Simulation summary

Calculations on Hf2CdN [Cmcm] with DFT-PBEsol yield a heat of formation of -1.0 eV atom⁻¹.

Calculations on Nb2CSb MAX phase [P63/mmc] with mBEEF yield a heat of formation of -0.5 eV atom⁻¹.

Calculations on monoclinic SrGe2Br6 [C2/m] with PET-MAD-S 1.6 (machine-learned potential) (remark: doubtful: it includes the strain energy of another functional's geometry) yield a heat of formation of -1.3 eV atom⁻¹.

Calculations on cubic Ag3AsSe4 [P-43m] with OFR2 yield a heat of formation of 0.0 eV atom⁻¹.

With DFT-PBEsol, we obtain for cubic ZrCo4Sn [F-43m] a heat of formation of -0.3 eV atom⁻¹.

With DFT-HSE06, we obtain for tetragonal TiPtCu2 [P4/mmm] a heat of formation of -0.3 eV atom⁻¹.

With WC, we obtain for MgSr2Al7 [P-4m2] (remark: doubtful: it includes the strain energy of another functional's geometry) a heat of formation of -0.3 eV atom⁻¹.

With DFT-PBEsol, we obtain for trigonal Sn5Ge4Pb3 [P3m1] a heat of formation of 0.2 eV atom⁻¹.

Calculations on RhAl5 [P-62m] with DFT-HSE06 yield a heat of formation of -0.4 eV atom⁻¹.

Calculations on cubic VIr7 [Fm-3m] with DFT-PBEsol yield a heat of formation of -0.2 eV atom⁻¹.

With r²SCAN+D3(BJ), we obtain for BeCd2ZnS4 [R3m] (remark: doubtful: it includes the strain energy of another functional's geometry) a heat of formation of -0.9 eV atom⁻¹.

With DFT-HSE06, we obtain for tetragonal Ir2ZnGa [P4/mmm] a heat of formation of -0.5 eV atom⁻¹.